Simulation summary

## Ge4SeS3 (space group P-1), Br on S's site, an ordered alloy, on the 2i site with 3 Ge neighbours at a mean 2.44 Å
r2SCAN+rVV10 results
r_min(Br–Ge), charge state q = +1: 2.68 Å
bromine displacement from the lattice site in the +1 charge state: 0.03 Å
r_min(Br–Ge), charge state q = -1: 2.68 Å
bromine displacement from the lattice site in the -1 charge state: 0.33 Å